DFT results

Task: estimate the r2SCAN+rVV10 result for one Re adatom on free-standing monolayer 1T-PtSe$_2$ with one Pt vacancy (remark: not checked against measurements; the top is a crossing of two electronic states; a trap on the path costs more to leave; from below, a trap on the path costs more to leave).
Answer: crossing barrier from the upper face to the lower face, with the landed adatom as initial state 0.09 eV and activation energy for passing through the sheet from below, starting from the landing site 3.84 eV

Q: What does rev-vdW-DF2 on r2SCAN+rVV10 geometries give for one Hf atom on free-standing monolayer 1H-MoTe2 with two Te vacancies, one in each face and as close as they can be (remark: not checked against measurements; the saddle is unconfirmed; a trap on the path costs more to leave; leaving the opening costs more)?
A: The activation energy for penetration of the sheet from the site where it lands is 0.86 eV.